Calculated properties

Q: What does r2SCAN meta-GGA give for Y<sub>4</sub>O<sub>5</sub> (space group C2/m, #12)?
A: The computed minimum direct energy gap is 1.33 eV.

Q: What does r2SCAN meta-GGA give for AgPdNbO<sub>4</sub> (space group Cc, #9)?
A: The E<sub>form</sub> is -1.63 eV per atom.